{"formula": "CdSb2TiS6", "sg": "R3", "xc": "DFT (LDA)", "computed band-gap energy [eV]": 0.72}
{"formula": "Fe6CoNi5", "sg": "P4/mmm", "xc": "DFT (LDA)", "computed band-gap energy [eV]": 0.00}
{"formula": "Nb3AsP2", "sg": "No. 5", "xc": "DFT-HSE06", "computed band-gap energy [eV]": 0.00}
{"formula": "wurtzite zinc oxide", "sg": "No. 186", "case": "+2.4% uniaxial strain along [0001], other dimensions held", "xc": "DFT (LDA)", "computed band-gap energy [eV]": 0.97, "measured": "unstrained ZnO (wurtzite, P63mc): band gap 3.2 eV"}